Calculated properties

Q: What does rVV10 give for SnSeS4 in #10 (remark: without LO-TO splitting)?
A: The highest zone-center phonon frequency is 321 cm-1.

Q: What does AM05 give for SrRuHgH6 in R3m?
A: The bulk modulus is 39 GPa.

Task: estimate the HSE06 result for Mo2WNbTa2 in #65 (remark: without LO-TO splitting).
Answer: highest zone-center phonon frequency 249 cm-1

Task: estimate the r2SCAN50 result for SnGeSi2O8 in #12.
Answer: computed band gap 8.47 eV

Q: What does SCAN+rVV10 give for InGa4AlNAs5 in Cm (on the lattice of InGa4AlNP5)?
A: The computed band gap is 0.00 eV.

Task: estimate the r2SCAN result for Ba2BiI in R-3m (remark: without LO-TO splitting).
Answer: highest zone-center phonon frequency 103 cm-1

Q: What does r2SCAN+SOC give for Al4InCuY in #123?
A: The formation energy is -0.27 eV/atom.

Q: What does r2SCAN give for Mo4TiSc in #216?
A: The electron-phonon coupling constant λ is 0.376 and the electrons' mean free path at 300 K is 6.278 nm.

Q: What does MACE-MPA-0 (machine-learned potential) give for BiIn4 in #164 (+1.6% uniaxial strain along [1-100], other dimensions held) (remark: without LO-TO splitting)?
A: The highest zone-center phonon frequency is 87 cm-1.

Q: What does PBEsol give for Sc2AgLiTe4 in #82?
A: The mean electron effective mass is 1.22 m_e.

Q: What does TM give for CsCl-type InPd (+1% biaxial strain in the (111) plane)?
A: The volume is 17.4 Å³/atom.

Task: estimate the r2SCAN result for MnNi7 in Fm-3m (-2.25% biaxial strain in the (001) plane).
Answer: net magnetic moment 1.05 μB/atom

Q: What does LDA give for beta-W (+1.2% biaxial strain in the (110) plane)?
A: The density of states within about 0.2 eV of the Fermi level is 0.317 states/eV per atom, the energy relative to the unstrained cell is 7.391 meV/atom and the mean in-plane stress, positive in tension is 6.266 GPa.

Task: estimate the PET-OMAD-S+D3(BJ) (machine-learned potential) result for LN-type TiZnO3 (-1.5% uniaxial strain along [0001]).
Answer: volume 9.9 Å³/atom

Task: estimate the PBEsol result for Ni2TiLaGe2 in #164.
Answer: lowest optical phonon at the zone centre (negative if imaginary) 110.9 cm⁻¹, resistivity from phonons at 300 K (in the basal plane) 40.49 μΩ cm, resistivity from phonons at 300 K (along c) 40.09 μΩ cm, electron-phonon coupling constant λ 0.351 and electrons' mean free path at 300 K 4.465 nm

Q: What does HSE12s+SOC give for AlCuNiZr in #164?
A: The computed band gap is 0.00 eV.